Mn3Ni2PdAs3 (space group I-4m2, no. 119)
functional: DFT-r2SCAN
density: 7.22 g/cm³
energy above competing phases: 21 meV/atom
cohesive energy: 3.93 eV/atom
states at Fermi level: 0.31 per eV per atom

Mn4FeCo2Pt (space group P4/nmm, no. 129)
functional: DFT-r2SCAN
density: 9.28 g/cm³
energy above competing phases: 51 meV/atom
cohesive energy: 4.39 eV/atom
states at Fermi level: 0.34 per eV per atom

Ti3Co5Ga2Al (space group P3m1)
functional: DFT-PBE
volume: 13.1 Å³/atom

CaMnTc2O6 (space group R3, no. 146)
functional: DFT-HSE06
calculated band gap: 2.78 eV

Rb2LiIrBr6 (space group P-3m1, no. 164)
functional: HSEsol
volume: 29.6 Å³/atom

Ra2FeGeO6 (space group P21, no. 4)
functional: DFT-r2SCAN
density: 6.24 g/cm³
energy above competing phases: 59 meV/atom
cohesive energy: 5.10 eV/atom

MnCuZn (space group I4mm, no. 107)
functional: DFT-PBE
energy of formation: 0.06 eV/atom

Rb2(OH)2·H2O (space group Cm)
functional: r2SCAN+rVV10
volume: 12.7 Å³/atom

NiMnF6 (space group R-3, no. 148), start: HSE06
functional: spin-polarised G0W0 from HSE06
margin from the conduction edge up to the lowest empty d level by G0W0 from HSE06: 0.00 eV

YHg (space group Pm-3m, no. 221), no spin
functional: DFT-r2SCAN
density: 9.45 g/cm³
cohesive energy: 2.88 eV/atom
states at Fermi level: 0.67 per eV per atom

MnFeRuSi (space group F-43m, no. 216)
functional: r2SCAN+rVV10
net moment: 0.00 μB/atom

Cs2AgReCl6 (space group Fm-3m, no. 225)
functional: DFT-r2SCAN
energy of formation: -1.34 eV/atom

sodium tetrachloroferrate(III) (space group P21/c, no. 14)
functional: r2SCAN+U+rVV10
net moment: 0.00 μB/atom

LuIr2GeSi (space group P4/nmm, no. 129)
functional: DFT-PBE
density: 12.75 g/cm³
energy above competing phases: 81 meV/atom
cohesive energy: 6.24 eV/atom
states at Fermi level: 0.50 per eV per atom

La2Pt3 (space group P4/mbm)
functional: DFT-r2SCAN
volume: 23.1 Å³/atom

ScIrAl (space group Pnma, no. 62)
functional: DFT-r2SCAN
energy of formation: -1.04 eV/atom

RbNdTe4 (space group P4/nbm, no. 125)
functional: DFT-HSE06
remark: 4f levels left out
calculated least direct gap: 1.58 eV

FeIrSbO6 (space group P-421m)
functional: DFT-r2SCAN
energy of formation: -1.35 eV/atom

RbInSn2Te6 (space group P-31m, no. 162)
functional: r2SCAN+rVV10
energy of formation: -0.38 eV/atom

CsCr3S3 (space group P63/m, no. 176)
functional: DFT-PBE
net moment: 0.00 μB/atom

manganese(II) metavanadate (space group C2/m, no. 12)
functional: r2SCAN+U
volume: 18.8 Å³/atom

CoFe2GeO6 (space group R3, no. 146), start: HSE06
functional: spin-polarised G0W0 from HSE06
margin from the conduction edge up to the lowest empty d level by G0W0 from HSE06: 0.00 eV

LiAgO2 (space group P21/m, no. 11)
functional: r2SCAN+rVV10
energy of formation: -0.84 eV/atom

PdPtS2 (space group Pmna, no. 53)
functional: DFT-r2SCAN
calculated band gap: 0.24 eV